crystal & case & method & softest optical mode frequency at q = 0 (negative if unstable) [1/cm] \\
\hline
akimotoite (MgSiO$_{3}$) & [11-20]–[0001] shear strain: +4.5% & MACE-MPA-0 (machine-learned potential) & 257.4 \\